{"formula": "SrHPO₄ (strontium monohydrogen phosphate)", "sg": "P-1, triclinic", "xc": "HSE06", "computed smallest direct band-gap energy Eg,dir [eV]": 7.26, "theoretical density [g/cm^3]": 3.61, "decomposition energy (negative if stable) [meV/atom]": 46, "measured": "SrHPO4 (phase not stated): density 3.544 g/cm³ (288 K)"}
{"formula": "Ca₂MgMoO₆", "sg": "P2₁/c, monoclinic", "case": "neutral O vacancy (V_O)", "xc": "r²SCAN", "remark": "unsure", "vacancy-induced change in total magnetic moment [μ_B]": 0.00}
{"formula": "CaGeAs", "sg": "Cmcm, orthorhombic", "xc": "r2SCAN+rVV10", "average volume per atom [Å³/atom]": 25}
{"formula": "L10 iron platinum", "sg": "P4/mmm, tetragonal", "xc": "r²SCAN", "shear modulus G [GPa]": 89, "Young's modulus (Y) [GPa]": 234}
{"formula": "Y₅Ge₄Se₁₄", "sg": "P1, triclinic", "xc": "r2SCAN+rVV10", "formation enthalpy [eV atom⁻¹]": -1.3}
{"formula": "RbAgZrSeS₂", "sg": "P2₁/m, monoclinic", "xc": "r²SCAN", "K0 [GPa]": 35}
{"formula": "Mg2SnSiN4", "sg": "I-42m", "case": "(102) surface", "xc": "r²SCAN", "surface energy σ [J m⁻²]": 1.9}
{"formula": "Mg₄ZnO₅", "sg": "C2/m, monoclinic", "xc": "r²SCAN", "computed bandgap [eV]": 4.4}
{"formula": "Ti₃Re₂AuHg", "sg": "P4/mmm, tetragonal", "xc": "r²SCAN", "K0 [GPa]": 173}
{"formula": "Cs₂SnSe₃", "sg": "Pnma, orthorhombic", "xc": "r²SCAN", "theoretical density [g/cm^3]": 4.43, "cohesive energy of the solid [eV atom⁻¹]": 3.09}
{"formula": "LaGdUO₆", "sg": "Imm2, orthorhombic", "xc": "r²SCAN", "remark": "the magnetic order is undecided", "total magnetic moment per atom [Bohr magnetons per atom]": 0.0}
{"formula": "RuIr₂Al₂Si", "sg": "P4mm, tetragonal", "xc": "GGA-PBEsol", "average volume per atom [Å³/atom]": 13}
{"formula": "Sr₃AcAl₈", "sg": "Pmma, orthorhombic", "xc": "r²SCAN", "formation enthalpy [eV atom⁻¹]": -0.3}
{"formula": "Sr₅Mg₈Hg₄PbAs₁₂", "sg": "C2/m, monoclinic", "xc": "r2SCAN+rVV10", "formation enthalpy [eV atom⁻¹]": -0.9}
{"formula": "GaPO₄ (gallium(III) phosphate)", "sg": "P2₁/c, monoclinic", "case": "carriers: electrons", "xc": "HSE06 with spin-orbit coupling where it matters, over all directions", "effective mass of electrons [m₀]": 0.56}
{"formula": "Cs₂LuMg₂ScSe₆", "sg": "P2₁/c, monoclinic", "xc": "G0W0@r2SCAN", "computed Eg^G₀W₀ [eV]": 3.89}